Computed values

With r²SCAN+U, we obtain for Ti2YLaO6 in Pmc21 a Pugh's ductility index (B/G) of 2.61, a longitudinal acoustic velocity of 6.84 km s⁻¹, a shear wave velocity of 3.45 km s⁻¹, a Debye sound velocity v_D of 3.86 km s⁻¹, a Debye temperature (Θ_D) of 500 K and a theoretical minimum κ_L of 1.4 W/m·K. Calculations on Sc2VTe4 in Cm with r²SCAN+rVV10 yield a conduction-band density-of-states effective mass of 3.4 m0, an effective density of states in the conduction band at 300 K of 1.6e+20 cm^-3, an energy separation to the next conduction band of the same spin of 0.28 eV, a m_h* of 0.71 m0, a DOS effective mass m*_DOS (holes) of 0.98 m0 and a valence-band effective DOS at 300 K of 2.4e+19 cm^-3. With DFT (r2SCAN), we obtain for Pu2AgLiSe4 in P2/m a depth of the opposite-spin VBM below the overall VBM of 0.83 eV and an opposite-spin conduction band edge above the CBM of 1.41 eV. With DFT (r2SCAN), we obtain for La6Ni3Zn in P21/m a density of electronic states at ε_F of 0.95 per eV per atom. With r²SCAN+rVV10, we obtain for TlAgNpSe3 in Cmcm a nearest-neighbour bond length d(Ag–Se) of 2.59 angstrom, a nearest-neighbour bond length d(Np–Se) of 2.85 angstrom and a nearest-neighbour bond length d(Tl–Se) of 3.26 angstrom. Calculations on V6O13 in Cm with hybrid DFT (HSE06) yield a calculated E_g (one spin channel) of 3.67 eV. Calculations on TiPbKCl6 in Cc with r²SCAN+U+rVV10 yield an average K Bader charge of 0.88 e, an average Pb Bader charge of 1.35 e, an average Ti Bader charge of 1.92 e and an average Cl Bader charge of -0.69 e. Calculations on PaTl2LiS4 in P2/m with r²SCAN+rVV10 yield an occupation n_6s per Tl atom of 1.8, a thallium 6s band centre (filled states only, valence band top at zero) of -4.21 eV, an occupation n_6p per Tl atom of 0.9, an occupation n_6d per Pa atom of 2.8, an occupation n_5f per Pa atom of 1.7 and a protactinium 5f band centre (filled states only, valence band top at zero) of -1.47 eV. Calculations on SnHfCl6 in P-31c with r²SCAN+rVV10 yield a ΔE_f of -1.8 eV atom⁻¹. With hybrid DFT (HSE06), we obtain for SnZnRu in I4/mmm a calculated bandgap energy of 0.0 eV. With DFT (r2SCAN), we obtain for Sn2GaMg in Cmmm a worst-axis ρ_0λ of 9.57 ×10⁻¹⁶ Ω m². Calculations on Np2FrO6 in P-1 with hybrid DFT (HSE06) yield a calculated lowest direct bandgap of 3.08 eV.